Ba2F5IMn (Immm, No. 71)
functional: r2SCAN meta-GGA
average volume per atom: 20 Å^3/atom